Calculated properties

GaN (space group P63/mmc) by r²SCAN -> energy relative to the wurtzite structure 613.5 meV/atom
O₆Pb₂SnZr (space group Fmm2) by HSE06@PBE -> computed band gap 3.43 eV